Si2CN4 [Aea2], Cr at an interstitial site (Cr_i) by DD-RSH-CAM => Cr–N nearest-neighbour bond length for charge +3 2.02 Å, Cr–N nearest-neighbour bond length for charge +2 2.13 Å, Cr–N nearest-neighbour bond length for charge +1 2.30 Å, Cr–C nearest-neighbour bond length for charge 0 2.00 Å, Cr–C nearest-neighbour bond length for charge -2 2.02 Å, Cr–C nearest-neighbour bond length for charge -4 1.99 Å